When a sheet of PbTiCl3I3 (-1.6% biaxial strain in its plane) is calculated with PBEsol, the avg. NN distance rNN is 2.569 Å, the geometric thickness (center to center of the outermost atoms) is 3.001 Å, the distance from chlorine to the closest atom in its first coordination shell is 2.277 Å and the maximum first-shell Cl–neighbour separation r_max is 2.277 Å.
When ScGaAlN3 [I4mm] (biaxially strained by -3% in the (001) plane) is calculated with HSE06, the calculated E_gap is 1.88 eV.